Task: estimate the transition-state theory on rev-vdW-DF2//r2SCAN+rVV10 (no better than guessing on published processes) result for the initial uptake of tetrakis(dimethylamido)hafnium with no inhibitor on a-MoO$_{3}$ (4.1 OH/nm², model of Mo native oxide) vs. a-HfO$_{2}$ (6.7 OH/nm²) (precursor supplied at 10 Pa) (remark: this method missed its lab check on sticking probabilities; first steps on ideal surfaces, not a film's selectivity; one patch of a glass that a learned potential made; this approach missed its lab check on selectivity; uptake on oxidised Mo may be too high).
Answer: decimal log of the ratio of uptake rates on oxidized Mo and on HfO$_{2}$ at 150 °C 0.0, decimal log of the ratio of uptake rates on oxidized Mo and on HfO$_{2}$ at 250 °C 0.0 and decimal log of the ratio of uptake rates on oxidized Mo and on HfO$_{2}$ at 350 °C 0.2

Task: estimate the r2SCAN-D4//ωB97X-D3(BJ) result for H atom loss from gaseous PH(SiH$_{3}$) to form P(SiH$_{3}$) (remark: not checked against measurements).
Answer: bond dissociation energy at 0 K 3.22 eV

Task: estimate the scalar-relativistic r2SCAN result for an isolated pair of neutral Se and Rb atoms (lowest electronic state found, head-on collision, by centre-of-mass energy) (remark: not checked against measurements).
Answer: distance of closest approach at 1000 eV 0.619 Å and distance of closest approach at 3000 eV 0.4344 Å

Q: What does rev-vdW-DF2 give for surface-bound CHCHC on aluminum-terminated θ-CuAl$_{2}$(001) (remark: this method missed its lab check)?
A: The E$_{form}$ using CH$_{4}$ gas and H$_{2}$ gas as references is 3.70 eV.

Task: estimate the harmonic transition-state theory on r2SCAN+rVV10//rev-vdW-DF2 result for the reaction TiCl4* + Si* → TiCl3* + SiCl* on Si-terminated C54-TiSi2(111) precovered with 8.8 Si per nm² (1.36 nm² surface supercell) (remark: the same calculation in rev-vdW-DF2 missed its lab check on clean surfaces' barriers; the barrier may be too low, as DFT didn't follow the whole path; DFT didn't follow the whole path; may be too fast, as any rise to the separated fragments isn't counted).
Answer: log10 k$_{fwd}$ (s⁻¹ per site, unit coverages) at 200 °C 11.0, log10 k$_{fwd}$ (s⁻¹ per site, unit coverages) at 300 °C 11.2 and log10 k$_{fwd}$ (s⁻¹ per site, unit coverages) at 400 °C 11.3

Task: estimate the r²SCAN result for N on O's site next to Sr on Hf's site in monoclinic HfO2 [P21/c] (charge -1, at a 3-fold site of O, C1 symmetry).
Answer: N–O bond length at the defect 1.542 Å and total magnetic moment (spin contribution) 0 μB

Task: estimate the r2SCAN+rVV10 result for a surface Ru atom (bonded to H and 9 Ru, and to C of the adsorbate; 0.1 Å above the adsorbate-free surface's top heavy atom) beside reacted Hf(MeCp)2Me(OMe) (split into C13H17HfO (on Ru) and CH3 (on Ru)) on clean Ru(0001) (θ = 0.63 nm⁻²) (remark: other products may be lower).
Answer: Ru–H bond length 1.92 Å, Ru-Ru bond length (min) 2.62 Å, length of the longest ruthenium–ruthenium bond 2.75 Å and d(Ru–C_ads) 2.56 Å

Task: estimate the r2SCAN+rVV10 result for hydroxylated wurtzite-structure ZnO(0001) with 5.6 bridging OH per nm², following replacement of 5.5 OH per nm² with F (surface unit cell of 1.08 nm²) (remark: the polar slab has an unscreened field).
Answer: n$_{bb}$,broken per simulation cell 0.0

Task: estimate the r²SCAN result for one additional H atom incorporated in an amorphous Ti$_{37}$Al$_{27}$C$_{36}$ matrix (mean over cells, at the highest saddle of the easiest endless path) (remark: a learned potential made the glass).
Answer: distance from H to the nearest host atom 1.71 Å and coordination number of H 2.3

Task: estimate the r2SCAN with semicore states result for an O atom (bonded to 2 In and 2 Zn at 1.91 to 2.49 Å) in amorphous InGaZnO4 of low density (5.53 g/cm³) (defect-free, quenched sample 7) (remark: such values missed their lab check; a learned potential made the glass).
Answer: nuclear quadrupole coupling constant C_Q of ¹⁷O 2.98 MHz

Task: estimate the harmonic transition-state theory on optB88-vdW//rev-vdW-DF2 result for WOF$_{4}$* + H* -> WOF$_{3}$* + HF* on W (110) (remark: the same calculation in rev-vdW-DF2 missed its lab check on barriers; the saddle is only one stage's, and another may be higher; a lower path, on which other bonds change too, may exist; DFT didn't follow the whole path).
Answer: log10 k$_{fwd}$ (s⁻¹ per site, unit coverages) at 200 °C -8.6, log10 k$_{fwd}$ (s⁻¹ per site, unit coverages) at 300 °C -4.7, log10 k$_{fwd}$ (s⁻¹ per site, unit coverages) at 400 °C -2.0 and log10 k$_{b}$ (s⁻¹ per site, unit coverages) at 300 °C 1.8

Task: estimate the r2SCAN+rVV10 result for MoOF4 adsorbed on a full inhibitor layer of acetic acid (bound by AcOH + OH* → C2H3O2* + H2O; 3.4 per nm²) on amorphous SiO$_{2}$ with 4.1 OH/nm² (1.45 nm² surface unit cell) (remark: one patch of a glass that a learned potential made; the slab has a lower form).
Answer: closest Mo···O contact, Mo of the molecule to O of an inhibitor 2.29 Å, height of the precursor Mo atom above the topmost heavy atom of the undisturbed layer -0.3 Å and sum of the Bader net atomic charges over the adsorbed molecule -0.10 e

Task: estimate the CCSD(T)//ωB97X-D3(BJ) result for gaseous TiH2F (name: fluorodihydridotitanium) (remark: not checked against measurements).
Answer: IE_v 9.10 eV, IE_ad (rearranged cation structure) 7.69 eV, E(neutral) − E(anion) with both at the neutral equilibrium geometry 0.85 eV, EA_ad 1.08 eV and E(neutral) − E(anion) at the anion's equilibrium geometry 1.40 eV

Task: estimate the PBEsol ΔSCF on r2SCAN+rVV10 geometries result for an F atom (bonded to Al and Ru of the surface) of reacted CF (split into C (on Al and Ru) and F (on Al and Ru)) on bare RuAl (110) substrate (θ = 1.00 nm⁻²) (remark: not checked against measurements; other products may be lower).
Answer: F 1s core-electron binding energy shift (ΔCEBE) relative to F bound to H in an isolated HF molecule once the adsorbate-free substrate's work function is added -5.25 eV

Task: estimate the rev-vdW-DF2//r2SCAN+rVV10 result for GaMe3 adsorbed on fluorinated monoclinic ZrO2(-111), with 18.0 F per nm² (coverage 0.75 per nm², intact) (remark: not checked against measurements; the surface is metastable, as it has a lower form; a bond of the surface opens).
Answer: adsorption energy E$_{ads}$ (negative = exothermic) -0.65 eV

Task: estimate the r2SCAN+rVV10 result for the reaction Si-O + HCl → Si-Cl + H-O of one molecule with one Si-O bond in PSG with a 1:8 P:Si atomic ratio (modeled as Si$_{32}$P$_{4}$O$_{74}$) (for cleavage of one 1.63 Å bond selected for a low transition-state energy, where the attacked Si has 4 O neighbors and the departing O has 2 Si neighbors, with an Si–O–Si angle of 127°) (remark: the glass is a bond-switching model; rough, as the saddle's unstable mode wasn't resolved).
Answer: zero-point energy correction to the transition-state energy relative to the free gas and the empty glass 0.05 eV

Q: What does DD-r2SCAN + one-dimensional multiphonon theory with HSE06 coupling give for interstitial Ir in beta-Si3N4 [P63/m] (net spin 2 μB at charge +1 and 1 μB at charge 0) (remark: from an extrapolated curve; depends on where the coupling is taken; such values missed their lab check badly, and real capture can be far faster)?
A: The direct multiphonon hole capture cross-section at 300 K, charge state 0 is 2e-23 cm².

Q: What does HSE give for Nb on W's site in free-standing monolayer WS2 (2H) under 2% biaxial compression (remark: depends on the cell's size; such values missed their lab check)?
A: The transition level ε(0/-) measured from the VBM is 0.57 eV, the transition level ε(0/-) measured down from the CBM is 1.98 eV and the charge-state transition energy E(0/-1) on the absolute vacuum scale is -5.46 eV.

Task: estimate the r2SCAN+rVV10//rev-vdW-DF2 result for Si-terminated Mo$_{3}$Si(110) slab with adsorbed cyclo[CH$_{2}$CH$_{2}$CH$_{2}$CH$_{2}$CH$_{2}$] (remark: the same calculation in rev-vdW-DF2 missed its lab check).
Answer: E$_{ads}$ (negative if bound) -0.52 eV and E$_{form}$ using CH$_{4}$ gas and H$_{2}$ gas as references 3.41 eV

Q: What does scalar-relativistic r2SCAN give for a single gas-phase pair of neutral Sc and Xe atoms (most stable electronic state found within the spin-unrestricted approach)?
A: The net number of unpaired spins at a separation of 1.4 Å is 3, the net number of unpaired spins at a separation of 1.5 Å is 1, the net number of unpaired spins at a separation of 1.6 Å is 1, the net number of unpaired spins at a separation of 1.8 Å is 1 and the net number of unpaired spins at a separation of 2 Å is 1.

Task: estimate the LAK + Landauer transport result for the F-decorated Σ7(321)/[-111] STGB in bcc-Mo (interstitial solute, 1.08×10¹⁴ atoms/cm²) (remark: the same calculation in r2SCAN missed its lab check on pure metals' clean boundaries; may not be converged).
Answer: solute-induced increase in specific grain boundary resistance 0.058 fΩ m², RA 0.860 fΩ m², average probability of electron reflection 49.6 % and Landauer conductance per unit cross-sectional area 0.5772 ×10¹⁵ S/m²

Q: What does r2SCAN+rVV10 give for substitutional V on the Nb site at the 180° (11-20) domain wall of LiNbO$_{3}$ (R3c) (Y-type wall, q = 0, defect at (0.5, 0.5, 0.5) in the rhombohedral cell of the paraelectric parent, 82 Å² of wall per defect) (remark: not checked against measurements)?
A: The defect–domain-wall binding energy (positive = attractive) is 0.003 eV and the magnitude of ΔE between the domains on either side of the wall is 0.000 eV.

Q: What does ωB97M-V//ωB97X-D3(BJ) give for the reactant complex of the gas-phase abstraction CuCl + SiH3 → Cu + SiH3Cl (doublet) (remark: not checked against measurements)?
A: The relative enthalpy ΔH at 298 K (isolated reactants taken as zero) is -113.7 kJ mol⁻¹.

Q: What does rev-vdW-DF2 give for Rh(PF3) adsorbed on Rh(111) precovered with 3.0 PF3 per nm² (1.01 nm² cell) (remark: this method missed its lab check on clean surfaces)?
A: The energy of formation from Rh(s), HF(g), PH$_{3}$(g) and H$_{2}$(g) is -1.66 eV.